Computed values

Within r²SCAN, a sodium-on-aluminum substitution in alpha-Al2O3 (space group R-3c) (charge state -2) is found to have an off-center displacement of Na of 0.14 angstrom.

Within r²SCAN, a sodium-on-gallium substitution in alpha-Ga2O3 (space group R-3c) (charge state -2) is found to have an off-center displacement of Na of 0.09 angstrom.